We ran r2SCAN meta-GGA on Sc8OsAu2 (C2/m) and found that its energy cost of the most favourable interchange of two atoms of different species is 1.00 eV.
When the (100) surface of Fe (Im-3m) is measured, the work function is 4.67 eV (bcc, single crystal, (100) face). We ran r2SCAN meta-GGA on the (100) surface of bcc elemental iron and found that its work function is 3.7 eV.
When beta-niobium hemicarbide (reaction: uptake_O2) is calculated with the RPA on a reaction (on r2SCAN's orbitals, with some energies from r2SCAN) (remark: from its rivals and with the correction of another form of a product), the RPA energy released on O$_{2}$ uptake is 8.02 eV per molecule.
We ran r2SCAN meta-GGA on a neutral carbon-site vacancy in CoSc$_{3}$C$_{4}$ (#71) and found that its M$_{tot}$(with vacancy) − M$_{tot}$(pristine) is 0.81 μB.